First-principles data

GGA-PBEsol predicts that CoGeSTe (Cm, monoclinic) has a density of states within about 0.2 eV of the Fermi level of 0.526 states/eV per atom.
HSE12s predicts that Rh3Zn2In (P4/mmm) has a density of states within about 0.2 eV of the Fermi level of 0.294 states/eV per atom.
r2SCAN+rVV10 gives PdZn3N (Pm-3m, cubic) (same cell size and shape as PdCu3N) a density of states within about 0.2 eV of the Fermi level of 0.309 states/eV per atom.
DFT-LDA gives Y3Pt2Ga (P4/mmm) a density of states within about 0.2 eV of the Fermi level of 0.630 states/eV per atom.
r2SCAN meta-GGA predicts that TaMoC2 (R3m) has a density of states within about 0.2 eV of the Fermi level of 0.379 states/eV per atom, a mean Fermi velocity of 5.080 10⁵ m/s, a Drude plasma energy (mean over directions) of 5.046 eV, a Drude plasma energy (in the basal plane) of 4.539 eV, a Drude plasma energy (along c) of 5.931 eV and a resistivity times mean free path, ρλ (mean over directions) of 10.57 10⁻¹⁶ Ω m².
GGA-PBEsol predicts that Ga3Al2PSb4 (R3m, rhombohedral) has a density of states within about 0.2 eV of the Fermi level of 0.040 states/eV per atom.
DFT-LDA predicts that Sc3Zn2Al (P-3m1, trigonal) has a density of states within about 0.2 eV of the Fermi level of 0.803 states/eV per atom.
r2SCAN meta-GGA predicts that Ru2GeZn (P4/mmm, tetragonal) has a density of states within about 0.2 eV of the Fermi level of 0.969 states/eV per atom, a mean Fermi velocity of 3.797 10⁵ m/s, a Drude plasma energy (mean over directions) of 6.884 eV, a Drude plasma energy (in the basal plane) of 7.033 eV, a Drude plasma energy (along c) of 6.574 eV and a resistivity times mean free path, ρλ (mean over directions) of 6.264 10⁻¹⁶ Ω m².